With rVV10, we obtain for a Pb-on-Sb substitution (Pb_Sb) (3-fold site) in YSb4Te7 in #164 (1/12 substitution) a density of states within about 0.4 eV of the Fermi level of 0.368 states/eV per atom.

Calculations on a neutral Al-site vacancy (V_Al) (next to 12 Al, 1 La and 1 Rh) in Al11RhLa in #2 (26-atom host supercell) with r²SCAN-L yield a density of states within about 0.4 eV of the Fermi level of 0.409 states/eV per atom.

Calculations on W3NbSe5Te3 in #156 with r²SCAN+rVV10 yield a density of states within about 0.4 eV of the Fermi level of 0.253 states/eV per atom.

With HISS, we obtain for a Pd-on-Cu substitution (Pd_Cu) in copper germanium telluride (Cu2GeTe3) in #8 (1/10 substitution) a density of states within about 0.4 eV of the Fermi level of 0.170 states/eV per atom.

Calculations on a Si-on-Al substitution (Si_Al) in Al2Sc6CO in #225 (1/8 substitution) with PBEsol yield a density of states within about 0.4 eV of the Fermi level of 0.474 states/eV per atom.

With rMS-RPBEl, we obtain for a Hg-on-Ga substitution (Hg_Ga) in GaTi4SiC2 in #187 (1/4 substitution) a density of states within about 0.4 eV of the Fermi level of 0.370 states/eV per atom.

With r²SCAN+SOC, we obtain for a Si-on-Ge substitution (Si_Ge) (site 1 of 3) in Rh5Ge7 in #107 (1/21 substitution) a density of states within about 0.4 eV of the Fermi level of 0.393 states/eV per atom.

Calculations on a neutral La-site vacancy (V_La) (next to 3 Bi and 3 Te) in Bi4La8SbTe3 in #166 (32-atom host supercell) with r2SCAN yield a density of states within about 0.4 eV of the Fermi level of 0.298 states/eV per atom.

Calculations on a neutral Ir-site vacancy (V_Ir) in Ga3IrTa2 in #194 (36-atom host supercell) with r²SCAN+SOC (remark: doubtful: the average over energy may be far from the value at the Fermi level itself, and can even change the other way) yield a density of states within about 0.4 eV of the Fermi level of 0.465 states/eV per atom.

With r2SCAN, we obtain for an Al-on-Ga substitution (Al_Ga) (11-fold site) in Ga6Pd4Ca in #187 (x_Al = 8.33%) a density of states within about 0.4 eV of the Fermi level of 0.328 states/eV per atom.

Calculations on Te substituting for Se (3-fold site) in ScSe5 in Cmcm (1 in 30) with rVV10 (remark: doubtful) yield a density of states within about 0.4 eV of the Fermi level of 0.420 states/eV per atom.

Calculations on a W-on-Nb substitution (W_Nb) (site 2 of 2) in Nb2TiPtS8 in #156 (1/8 substitution) with vdW-DF yield a density of states within about 0.4 eV of the Fermi level of 0.374 states/eV per atom.

Calculations on Sc2SbS in #160 with MS1 yield a density of states within about 0.4 eV of the Fermi level of 0.570 states/eV per atom.

Calculations on GaNb3C2 in #194 with HSE06 yield a density of states within about 0.4 eV of the Fermi level of 0.206 states/eV per atom.

With r²SCAN+rVV10, we obtain for a neutral H interstitial defect (H_i) in face-centered cubic rhodium metal (27-atom host supercell) a density of states within about 0.4 eV of the Fermi level of 1.324 states/eV per atom.

Calculations on a neutral V vacancy in a sheet of TiV2Se6 (27-atom cell) with WC yield a density of states within about 0.4 eV of the Fermi level of 0.472 states/eV per atom, a spin polarisation near the Fermi level of 25.83 %, a net spin moment of the cell of 2.77 μB and a largest spin moment on one atom of 0.904 μB.

With rMS-RPBEl, we obtain for iron germanide (FeGe) in #221 (remark: doubtful) a density of states within about 0.4 eV of the Fermi level of 0.339 states/eV per atom.

Calculations on a Zr-on-Y substitution (Zr_Y) in AlSc2YC in #123 (1/8 substitution) with r²SCAN+SOC (remark: doubtful: the average over energy may be far from the value at the Fermi level itself, and can even change the other way) yield a density of states within about 0.4 eV of the Fermi level of 0.265 states/eV per atom.

With LDA, we obtain for P substituting for As (site 4 of 4) in Zr7As4 in P-1 (1 in 16) a density of states within about 0.4 eV of the Fermi level of 0.717 states/eV per atom.

Calculations on a Ga-on-Au substitution (Ga_Au) (14-fold site) in CuAu3Mg4 in #166 (1/12 substitution) with r2SCAN yield a density of states within about 0.4 eV of the Fermi level of 0.285 states/eV per atom.

Calculations on Ga3Sr2 in #15 with HSE06 yield a density of states within about 0.4 eV of the Fermi level of 0.458 states/eV per atom.

Calculations on a Mg-on-Zn substitution (Mg_Zn) in ZnBa2Si3 in #69 (1/4 substitution) with r²SCAN-L yield a density of states within about 0.4 eV of the Fermi level of 0.423 states/eV per atom.

Calculations on a neutral Al interstitial in In2AlSb3 in Pmmn (24-atom cell) with TM yield a density of states within about 0.4 eV of the Fermi level of 0.377 states/eV per atom.

With PBEsol, we obtain for L12 Rh3V a density of states within about 0.4 eV of the Fermi level of 0.730 states/eV per atom.

Calculations on a neutral H interstitial defect (H_i) in BiAuOS in #67 (32-atom host supercell) with r2SCAN yield a density of states within about 0.4 eV of the Fermi level of 0.089 states/eV per atom.

With r²SCAN+D3(BJ), we obtain for MoTa4Se10 in #8 a density of states within about 0.4 eV of the Fermi level of 0.521 states/eV per atom.

With OFR2, we obtain for a Bi-on-Sn substitution (Bi_Sn) in Sn2ZnPt9 in #123 (1/8 substitution) a density of states within about 0.4 eV of the Fermi level of 0.522 states/eV per atom.

With PBEsol, we obtain for Zr2Si in I4/mcm a density of states within about 0.4 eV of the Fermi level of 0.600 states/eV per atom.

With HISS, we obtain for an Ag-on-Rh substitution (Ag_Rh) in NiRh3La2 in #166 (1/12 substitution) a density of states within about 0.4 eV of the Fermi level of 0.475 states/eV per atom.

With vdW-DF, we obtain for a neutral Ca-site vacancy (V_Ca) in Ga2CaSr2Ge2 in #71 (35-atom host supercell) a density of states within about 0.4 eV of the Fermi level of 0.270 states/eV per atom.

With MS1, we obtain for a Zr-on-Nb substitution (Zr_Nb) (8-fold site) in InRu4Nb3 in #166 (1/12 substitution) a density of states within about 0.4 eV of the Fermi level of 0.961 states/eV per atom.

Calculations on a neutral Al-on-Nb antisite defect (Al_Nb) in Al4Nb2Y in #139 (28-atom host supercell) with TPSS (remark: doubtful: the average over energy may be far from the value at the Fermi level itself, and can even change the other way) yield a density of states within about 0.4 eV of the Fermi level of 0.591 states/eV per atom.